Simulation summary

formula	space group	system	method	remark	result
NH2/NH-terminated amorphous Si3N4 (4.3 NH2/nm², 4.3 NH/nm²)	-	reaction NH2* + BuSH → SBu* + NH3 (BuSH = butanethiol), 1.16 nm² cell, gas at 10 Pa	transition-state theory on optB88-vdW//r2SCAN+rVV10	r2SCAN+rVV10 missed its lab check on sticking probabilities; its edge-sharing tetrahedra may be unusually reactive; one patch of a glass that a learned potential made; the slab has a lower form	Arrhenius activation energy of the surface reaction starting from the adsorbed state at 250 °C 1.07 eV; log10(k/s⁻¹) from the adsorbed state at 250 °C 1.2; lg(k_rev/s⁻¹), T = 250 °C 1.2; log10 of the reaction probability at 250 °C -8.7
o-hafnium oxide	Pca21	substitutional B impurity at the O site (BO), on the 4a site with 3 Hf + 1 O neighbours at a mean 2.21 Å	DD-RSH-CAM	-	nearest-neighbour B–Hf distance, charge state -3 2.12 Å; displacement of B from the lattice site in charge state -3 0.38 Å
amorphous InGaZnO4 (cooled at 3 K/ps)	-	Zn atom (bonded to 5 O; to 4 O without the defect; 2.85 Å from the defect) at interstitial H (charge -1; as a hydroxyl; nearest metals Ga at 2.4 Å, Ga at 2.5 Å, Zn at 2.5 Å, Ga at 2.6 Å and In at 2.7 Å)	LAK on r2SCAN geometries	such values missed their lab check; a learned potential made the glass; metals trap two of the electrons, and in HSE06 such forms are almost never as stable as charge +1; includes a lasting rearrangement of the glass	QCC C_Q for Zn-67 22.2 MHz
HCN adsorbed on Si-terminated ZrSi2(021) (axes c < a < b)	-	-	RPBE//rev-vdW-DF2	the same calculation in rev-vdW-DF2 missed its lab check	surface binding energy of the adsorbate, E_b (negative if bound) -0.95 eV; formation energy E_f with respect to gaseous CH4, NH3 and H2 2.25 eV
amorphous Ta2O5 with 4.7 OH per nm²	-	reaction O-H* + Ru(EtCp)2 → O-Ru(EtCp)* + EtCpH (Ru(EtCp)2 = bis(ethylcyclopentadienyl)ruthenium) at a full inhibitor layer of bis(dimethylamino)dimethylsilane (bound by SiMe2(NMe2)2 + H* → SiC4H12N* + C2H7N; 3.1 per nm²), 1.27 nm² cell, gas at 10 Pa	transition-state theory on optB88-vdW//r2SCAN+rVV10	not checked against measurements; from a constrained structure, not a true saddle; one patch of a glass that a learned potential made; the slab has a lower form; with estimated vibrations	log10(k/s⁻¹) from the adsorbed state at 250 °C -49.3
SiO2 on Si(001) under 1.5% biaxial tension	-	Si dangling bond (backed by three Si, a centre of the Pb family) near the interface, 0.9 Å into the Si from interface 1	r2SCAN meta-GGA	one site in one model; one charge is only metastable; the same calculation in HSE06 failed its lab check	Fermi energy relative to the Si VBM at which charge states +1 and 0 are equally stable -0.30 eV; Fermi energy relative to the Si VBM at which charge states 0 and -1 are equally stable 0.54 eV
clean Si(001)-2×1	-	reaction H2O(g) → OH* + H* (dissociative adsorption; OH goes to the Si atom and H to the Ge atom) at neighbouring atoms of two dimers in one row (bare Si and bare Ge), 2.36 nm² cell	r2SCAN+rVV10	-	ZPE correction to the apparent activation barrier, measured from the separated reactants -0.05 eV
gas-phase reaction Al(C2H5)Cl2 → Al(CH2)Cl2 + CH3	-	-	CCSD(T)//PBE0-D3(BJ)	not checked against measurements	enthalpy of reaction at 298 K 343.4 kJ/mol
one Al atom on free-standing monolayer 1H-WS2 with one S vacancy in the upper face	-	where it lands from above, in a periodic sheet of 80 atoms	HSE06+rVV10 on r2SCAN+rVV10 geometries	-	HOMO level, with the atom-side vacuum level as zero -5.84 eV; E_LUMO vs. vacuum level on the side with the atom -4.57 eV
Cl-atom loss on electron ionization of gaseous CrCl3 (products: CrCl2⁺ + Cl + 2 e⁻)	-	-	ωB97M-V//ωB97X-D3(BJ)	not checked against measurements	thermochemical onset at 0 K 12.64 eV
Si–N bond cleavage in Si(NH2)3-N(CH3)2 (a cluster model of SiCN) by F⁻ in aqueous solution	-	3 further explicit waters, etchant at 1 mol/L, associative path	LC-ωPBE-D3(BJ)/SMD//B3LYP-D4	this method missed its lab check; the change with temperature is unreliable; ωB97M-V's Si-N barriers are far below those from measured etch rates	lg(k/s⁻¹) per bond from Eyring theory at 80 °C and c(etchant) = 1 mol/L -0.3
helium–gold neutral-atom pair in isolation	-	lowest electronic state found, the interaction energy over the bare nuclei's repulsion	scalar-relativistic r2SCAN	not checked against measurements	Coulomb screening function at an internuclear distance of 0.8 Å 0.0182; Coulomb screening function at an internuclear distance of 0.9 Å 0.0125; Coulomb screening function at an internuclear distance of 1 Å 0.00857; Coulomb screening function at an internuclear distance of 1.1 Å 0.00583; Coulomb screening function at an internuclear distance of 1.2 Å 0.00397; Coulomb screening function at an internuclear distance of 1.3 Å 0.00273
Ge-Sn bond breaking by H2O in the water-solvated GeF3-SnH3 cluster model of GeSn	-	3 further explicit waters, in pure water, an alternative to the lowest path found, associative path	r2SCAN-D4/SMD//B3LYP-D4	this method missed its lab check	maximum Gibbs energy rise from the reactants or any minimum to a later transition state at 25 °C 149.6 kJ/mol
indium phosphide	F-43m	As_P at the In core of the 90° Shockley partial dislocation, Burgers vector 1/6⟨112⟩, line along ⟨110⟩, glide plane (111), core structure: glide set, with the double-period reconstruction, one defect per 16.7 Å of line	dielectric-dependent r2SCAN hybrid on r2SCAN geometries	the same calculation in r2SCAN missed its lab check in Si	E_b to the dislocation (q = 0, E_b > 0 attractive) 0.17 eV
the gas-phase reaction IrF6 + H2 → IrHF5 + HF	-	-	CCSD(T)//PBE0-D3(BJ)	not checked against measurements	enthalpy of reaction at 298 K -29.6 kJ/mol
anatase titanium dioxide	-	substitutional Ge impurity at the Ti site (GeTi), charge +1, spin 1/2, about Cs symmetry, nucleus: O with 1 Ge at 1.97 Å and 2 Ti at 2.09 to 2.30 Å, with the most spin	r2SCAN on HSE06 geometries	in a test radical the isotropic part was over 25% off the all-electron value	¹⁷O isotropic hyperfine coupling constant -97.5 MHz; uniaxial hyperfine constant b of the oxygen-17 nucleus (A∥ = a + 2b) -119 MHz
scandium–nickel neutral-atom pair in isolation	-	lowest electronic state found, relative to the separate atoms	scalar-relativistic r2SCAN	not checked against measurements	interaction potential at an internuclear distance of 0.2 Å 10899.3 eV; interaction potential at an internuclear distance of 0.25 Å 6659.1 eV; interaction potential at an internuclear distance of 0.3 Å 4266.4 eV; interaction potential at an internuclear distance of 0.35 Å 2874.2 eV; interaction potential at an internuclear distance of 0.4 Å 2029.9 eV; interaction potential at an internuclear distance of 0.45 Å 1481.4 eV
free-standing rock-salt (Fm-3m) MgO(110) slab with 10 cation layers	-	2×2 cell, with 1 H2O taken up on each face per 50 Å² cell	r2SCAN+rVV10	this method missed its lab check	surface energy σ (mean of both faces, relative to the crystal and free H2O at 0 K) 1.84 J/m²; [E(slab + n H2O) − E(bare slab) − n E(H2O)]/n -2.681 eV
gaseous SF5Br	-	name: bromopentafluorosulfur	binary-encounter-Bethe (BEB) theory on Hartree-Fock orbitals with an ωB97M-V threshold	not checked against measurements	maximum total ionisation cross section by electron impact 10.2 Å²; electron energy E_max at peak ionization cross section 104 eV
clean AlN(000-1)-2×2 with Al adatoms	-	reaction NH3(g) → NH2* + H* (dissociative adsorption; NH2 goes to the Al adatom and H to the N rest atom) at an adatom and the nearest rest atom (bare Al and bare N), 1.00 nm² cell	HSE06-D3(BJ)//r2SCAN+rVV10	r2SCAN+rVV10 missed its lab check on barriers	E_a from the adsorbed state 0.38 eV; energy of the transition state above the separated reactants -1.52 eV; reverse barrier 1.72 eV
clean Ru(0001)	-	reaction RuO4 → RuO3* + O* at a full inhibitor layer of butylamine (bound by BuNH2 → C4H10N* + ½ H2; 2.5 per nm²), 1.57 nm² cell	r2SCAN+rVV10	not checked against measurements	ΔE_rxn (separated reactants → adsorbed products) -5.22 eV
nitrogen-doped polar orthorhombic Hf0.5Zr0.5O2 (space group Pca2_1), N on 6.25% of anion sites, compensating V_O on 3.12% of O sites	-	stress-free, one quasi-random Hf16Zr16O58N4 cell, uniform polarization reversal with the polar and spacer layers swapping roles	r2SCAN+rVV10	-	V_TS per cation 33.71 Å^3; calculated E_g (at the transition state) 3.45 eV
amorphous Ga2O3	-	O atom (bonded to 3 Ga; 2.86 Å from the defect) at an O vacancy (charge 0; the missing O was bonded to 3 Ga; nearest metals Ga at 1.5 Å, Ga at 1.7 Å, Ga at 2.2 Å, Ga at 3.3 Å and Ga at 3.5 Å)	HSE06 on r2SCAN geometries	such values missed their lab check; a learned potential made the glass	NQCC C_Q for ¹⁷O 5.35 MHz
unsupported (11-20) nanosheet of 10 cation layers taken from the wurtzite polymorph of ZnO (P6_3mc)	-	with 2 H2O taken up on each face per 29 Å² cell	PBEsol on r2SCAN+rVV10 geometries	not checked against measurements; sensitive to the arrangement of H	unsigned vacuum potential jump ΔV_vac between opposite faces 0.02 eV
antipolar Pbca phase of Hf0.5Zr0.5O2 with La and Ta substituted on 3.12% and 3.12% of the cation sites, respectively	-	stress-free, one quasi-random Hf15Zr15LaTaO64 cell	r2SCAN+rVV10	not checked against measurements	ΔE relative to the polar Pca2_1 phase -17.4 meV per formula unit
CdTe	F-43m	coherent twin boundary on (111), a rotation twin, under 3% compressive strain along the plane's normal, counting the work against that constant stress, repeated every 36 Å	HSE06 on r2SCAN geometries	not checked against measurements	calculated band gap of the perfect crystal 1.503 eV
reaction Mo(N(CH3)2)4(NH3)* → Mo(HN(CH3)2)(N(CH3)2)3(NH2)* on Mo/N-terminated β-Mo2N(001)	-	-	harmonic transition-state theory on rev-vdW-DF2	this method missed its lab check on barriers; only an estimate, as no saddle converged	log₁₀ of the forward rate constant k_f (s⁻¹) at 200 °C 10.9; log₁₀ of the forward rate constant k_f (s⁻¹) at 300 °C 11.1; log₁₀ of the forward rate constant k_f (s⁻¹) at 400 °C 11.2; common logarithm of the rate constant of the back reaction in s⁻¹ at 300 °C 2.4
gas-phase oxidative addition RhCp + H2O → RhHCp(OH)	-	-	transition-state theory with Eckart tunneling on CCSD(T)//ωB97X-D3(BJ)	the same calculation in ωB97M-V missed its lab check on rates; needs a change of spin, so may be far slower; may be far slower at low pressure; its basis overbinds saddles with such heavy atoms, so the barrier is probably too low	common logarithm of the limiting high-pressure second-order rate constant in cm³/(molecule·s) at 100 °C via the singlet pathway -14.4; common logarithm of the limiting high-pressure second-order rate constant in cm³/(molecule·s) at 200 °C via the singlet pathway -14.1; common logarithm of the limiting high-pressure second-order rate constant in cm³/(molecule·s) at 300 °C via the singlet pathway -13.9; common logarithm of the limiting high-pressure second-order rate constant in cm³/(molecule·s) at 400 °C via the singlet pathway -13.7
low quartz (silica)	-	substitutional Ir impurity at the Si site (IrSi)	r2SCAN meta-GGA	-	Bader charge on Ir for defect charge state q = +2 2.15 e; Bader charge on Ir for defect charge state q = +1 1.96 e; Bader charge on Ir for defect charge state q = 0 1.71 e; Bader charge on Ir for defect charge state q = -1 1.39 e; Bader charge on Ir for defect charge state q = -2 0.95 e; Bader charge on Ir for defect charge state q = -4 0.09 e
fluorinated α-Al2O3(0001), with 15.3 F per nm²	-	reaction Al* + 3 F* + 2 H2(g) → Al vacancy + AlH2F(g) + 2 HF(g) at a top Al atom (originally bonded to 3 O and 3 F), 1.37 nm² cell	ωB97M-V//r2SCAN+rVV10	r2SCAN+rVV10 missed its lab check on which materials etch	ΔE_overall per atom removed 7.93 eV
elementary step Al(CH3CH(CH2)CH3)3I* → Al(CH3CH(CH2)CH3)2I* + CH3CH(CH2)CH3* over the Al-terminated (110) surface of Al3Ta	-	-	rev-vdW-DF2	this method puts whole depositions too far uphill	reaction energy relative to isolated adsorbed species, without coadsorbate interactions -0.42 eV
magnesium–vanadium neutral-atom pair in isolation	-	lowest electronic state found, relative to the separate atoms	scalar-relativistic r2SCAN	not checked against measurements; r2SCAN's free V atom has a configuration that isn't the lowest in CCSD(T)	interaction potential at an internuclear distance of 0.8 Å 148.3 eV; interaction potential at an internuclear distance of 0.9 Å 99.64 eV; interaction potential at an internuclear distance of 1 Å 64.93 eV; interaction potential at an internuclear distance of 1.1 Å 42.10 eV; interaction potential at an internuclear distance of 1.2 Å 27.72 eV; interaction potential at an internuclear distance of 1.3 Å 18.67 eV